| compound | space group | system | method | result |
|---|---|---|---|---|
| Sc₂V₂C₃ | C2/m, no. 12 | - | anisotropic Eliashberg theory in r²SCAN | superconducting transition temperature from anisotropic Eliashberg theory with the r2SCAN functional 0.5 K |
| CuRuO₄ | Cmmm, no. 65 | (111) face | DFT (r2SCAN) | work function 6.33 eV |
| KNbS₂ | P6₃/mmc, no. 194 | - | DFT (r2SCAN) | formation energy -1.39 eV atom⁻¹ |
| Mn₃CoSi | P2₁3, no. 198 | - | DFT (r2SCAN) | B0 131 GPa |